Computed values

Crystal & System & Functional & Remark & Result \\
\hline
(101) face of α-cristobalite SiO$_2$ carrying 4.9 NH$_2$ per nm² & etch step (*O)2SiF2 + H2O(g) → (*O)SiF2(OH) + *OH (H2O breaking the Si-O back bond; once the site has reacted with 1 HF), 1.63 nm² supercell & transition-state theory on HSE06-D3(BJ)//r²SCAN+rVV10 with a CCSD(T) cluster correction & r2SCAN+rVV10 missed its lab check on barriers; the surface is metastable, as it has a lower form & base-10 logarithm of the reaction rate in s⁻¹ per unoccupied site, starting from the gaseous reactant at 1 Torr and 25 °C -16.7; base-10 logarithm of the reaction rate in s⁻¹ per unoccupied site, starting from the gaseous reactant at 1 Torr and 250 °C -8.9; base-10 logarithm of the reaction rate in s⁻¹ per unoccupied site, starting from the gaseous reactant at 1 Torr and 600 °C -4.7; log10 of the rate constant in s⁻¹ for reaction from the adsorbed state at 25 °C -13.2; log10 of the rate constant in s⁻¹ for reaction from the adsorbed state at 250 °C -2.9; log10 of the rate constant in s⁻¹ for reaction from the adsorbed state at 600 °C 2.6 \\
H/Si(100)-(2×1) with one H at each end of every dimer & reaction Si-H* + SiH3Me → Si-SiH2Me* + H2 (ligand exchange on a hydrogen-ended surface), 1.18 nm² surface cell & transition-state theory on HSE06-D3(BJ)//r²SCAN+rVV10 with a ωB97M-V cluster correction & not checked against measurements; a lower path may exist & base-10 logarithm of the forward reaction rate (s⁻¹ per vacant site) for the gaseous reactant at 1 Torr and 100 °C -30.5; base-10 logarithm of the forward reaction rate (s⁻¹ per vacant site) for the gaseous reactant at 1 Torr and 200 °C -23.5; base-10 logarithm of the forward reaction rate (s⁻¹ per vacant site) for the gaseous reactant at 1 Torr and 300 °C -19.0; base-10 logarithm of the forward reaction rate (s⁻¹ per vacant site) for the gaseous reactant at 1 Torr and 400 °C -15.8; log10 of the rate constant (s⁻¹) for reaction from the adsorbed state at 100 °C -24.5; log10 of the rate constant (s⁻¹) for reaction from the adsorbed state at 200 °C -16.9 \\
β-Si3N4(0001) with 6.0 NH2 and 6.0 NH per nm² & reaction Ga-N-H* + SiH2I2 → Ga-N-SiH2I* + HI (next cycle's ligand exchange; following N-H* + GaMe3 → N-GaMe2* + CH4 and then N-GaMe2* + NH3 → N-GaMe(NH2)* + CH4 and then N-GaMe(NH2)* + NH3 → N-Ga(NH2)2* + CH4; the grafted Ga is bonded to one N and one NH2 of the surface), 1.50 nm² cell & transition-state theory on r²SCAN+rVV10 & this method missed its lab check on barriers; a higher saddle may lie on the way & base-10 logarithm of the forward reaction rate (s⁻¹ per vacant site) for the gaseous reactant at 1 Torr and 400 °C 1.4; log10 of the rate constant (s⁻¹) for reaction from the adsorbed state at 100 °C -6.6; log10 of the rate constant (s⁻¹) for reaction from the adsorbed state at 200 °C -2.5; log10 of the rate constant (s⁻¹) for reaction from the adsorbed state at 300 °C 0.2; log10 of the rate constant (s⁻¹) for reaction from the adsorbed state at 400 °C 2.0 \\
(2×1)-reconstructed Ge(100) surface with each dimer atom capped by a single F & etch step F2(g) → F (on a further Ge and a further Ge) + F (on the site's neighbour Ge), with the surface's Ge-Ge parted (the first reaction of F2 near the Ge-Ge back bond of (*Ge)2(*GeF)GeF), 1.28 nm² supercell & transition-state theory on RPBE//r²SCAN+rVV10 & r2SCAN+rVV10 missed its lab check on barriers; another bond may react more easily & base-10 logarithm of the reaction rate in s⁻¹ per unoccupied site, starting from the gaseous reactant at 1 Torr and 25 °C -1.6; base-10 logarithm of the reaction rate in s⁻¹ per unoccupied site, starting from the gaseous reactant at 1 Torr and 250 °C 0.5; base-10 logarithm of the reaction rate in s⁻¹ per unoccupied site, starting from the gaseous reactant at 1 Torr and 600 °C 1.7 \\